Computed values

r2SCAN meta-GGA gives trigonal Bi2Ag3Ce in #164 a ΔH_f of -0.2 eV/atom.
r2SCAN meta-GGA gives La2Ir3PdSi4 in P-4m2 a ΔH_f of -1.0 eV/atom.
PET-OMat-S (machine-learned potential) gives monoclinic P2Se5 in #12 (remark: doubtful: it includes the strain energy of another functional's geometry) a ΔH_f of 0.0 eV/atom.
MS-B86bl predicts that trigonal TaZr3Se8 in #164 (remark: doubtful: it includes the strain energy of another functional's geometry) has a ΔH_f of -1.1 eV/atom.